Simulation summary

Compound & Symmetry & System & Theory & Remark & Calculated band-gap energy [eV] \\
\hline
IrSi (010) & P2$_{1}$/c & 11.4 Å thick film & HISS & - & 0.00 \\
Sn$_{2}$Pb$_{3}$S$_{2}$Se$_{3}$ (11$\bar{2}$0) & R3m & 8.4 Å thick film & PBEsol & doubtful: the cells may differ in a second way, such as a distortion that only some of them made, so their differences needn't come from the stated change & 0.87 \\